Computed values

| Crystal | Symmetry | Theory | Result |
|---|---|---|---|
| Sr₄Ba₅ | I4/mmm | PBEsol | elastic constant C33 12.98 GPa; elastic constant C44 12.68 GPa; Poisson's ratio (Hill average) 0.260 |
| RuTa₃ | P4/mmm | PBEsol | density of states within about 0.4 eV of the Fermi level 0.560 states/eV per atom |